{"compound": "AlPS4", "space_group": "No. 82", "method": "r²SCAN+rVV10", "effective mass of electrons [mₑ]": 0.77}